When dissociative electron attachment to gas-phase PHBr yielding PH⁻ + Br is calculated with PBE0-D3(BJ)//ωB97X-D3(BJ) (remark: not checked against measurements), the E$_{th}$ (thermochemical, 0 K) is 1.86 eV.
We ran r2SCAN on r2SCAN+rVV10 geometries on the reaction Si-CH3 + HCl → Si-Cl + CH4 of one molecule with one Si-CH3 bond in porous OSG (SiCOH) with CH3/Si = 2/3 (Si$_{27}$C$_{18}$O$_{45}$H$_{54}$ cell) (attack at the Si of one SiO3C1 unit, 1.83 Å bond taken as typical, leaving C attached to 3 H and 1 Si at 110°, 110° and 112° to this bond) (remark: not checked against measurements; the glass is a bond-switching model) and found that its pre-reaction complex (PRC) formation energy from the free gas molecule and the empty glass host is -0.21 eV.